{"formula": "Li3AuBi", "sg": "P21/m", "xc": "DFT (r2SCAN)", "calculated density [g/cm^3]": 7.70, "energy above the lowest-energy combination of other phases [meV per atom]": 20, "cohesive energy per atom [eV atom⁻¹]": 2.62, "density of states at the Fermi energy [per eV per atom]": 0.21}
{"formula": "Ta2GaN", "sg": "P63/mmc", "xc": "DFT (r2SCAN)", "calculated density [g/cm^3]": 13.59, "energy above the lowest-energy combination of other phases [meV per atom]": 132, "cohesive energy per atom [eV atom⁻¹]": 6.60, "density of states at the Fermi energy [per eV per atom]": 0.29}
{"formula": "Sr3Au8", "sg": "Immm", "xc": "DFT (r2SCAN)", "calculated density [g/cm^3]": 11.45, "energy above the lowest-energy combination of other phases [meV per atom]": 32, "cohesive energy per atom [eV atom⁻¹]": 3.63, "density of states at the Fermi energy [per eV per atom]": 0.29}
{"formula": "ScFe4Ge2", "sg": "P42/mnm", "xc": "DFT (r2SCAN)", "calculated density [g/cm^3]": 6.91, "energy above the lowest-energy combination of other phases [meV per atom]": 74, "cohesive energy per atom [eV atom⁻¹]": 4.58, "density of states at the Fermi energy [per eV per atom]": 0.62}